{"formula": "Cd₂In₂O₅", "sg": "R3m", "case": "(11-20) surface, 5.3 Å thick film", "xc": "DFT-LDA", "remark": "doubtful: it includes the strain energy of another functional's geometry", "surface energy [J/m2]": 1.12}
{"formula": "Co₃Ni₃Pt", "sg": "P6₃/m", "case": "(0001) surface, 10.2 Å thick film", "xc": "HSE06 hybrid DFT", "net moment [μB/atom]": 1.32}
{"formula": "GaIn₄N₅", "sg": "R3m", "case": "antimony substituting for nitrogen (site 5 of 5), 1 out of 15", "xc": "optPBE-vdW", "remark": "doubtful: it includes the strain energy of another functional's geometry", "substitution energy [eV]": 3.49}
{"formula": "Al₂O₃S₃Si₂", "sg": "P1", "xc": "SevenNet-l3i5 (machine-learned potential)", "shear modulus (Hill average) [GPa]": 40.16, "Young's modulus (Hill average) [GPa]": 100.7, "highest zone-centre vibration of the computed cell [cm⁻¹]": 769.9, "Poisson's ratio (Hill average)": 0.254, "longitudinal speed of sound in a polycrystal [km/s]": 6.519, "transverse speed of sound in a polycrystal [km/s]": 3.744}
{"formula": "AsIn₃PSb", "sg": "P-4m2", "case": "neutral phosphorus-on-arsenic antisite defect, relative to the pure elements, supercell of 24 atoms", "xc": "MS-B86bl", "remark": "doubtful: it includes the strain energy of another functional's geometry", "defect formation energy [eV]": 0.08}
{"formula": "NNbTa", "sg": "Cm", "xc": "optB88-vdW", "density of states within about 0.4 eV of the Fermi level [states/eV per atom]": 0.405}
{"formula": "Rh₃Ti", "sg": "P6₃/mmc", "xc": "r2SCAN meta-GGA", "density of states within about 0.2 eV of the Fermi level [states/eV per atom]": 0.782}
{"formula": "germanium nitride (Ge₃N₄)", "sg": "I4₁/amd", "case": "zinc substituting for germanium (4-fold site), 1 out of 12", "xc": "GGA-PBEsol", "remark": "doubtful", "substitution energy [eV]": 2.97}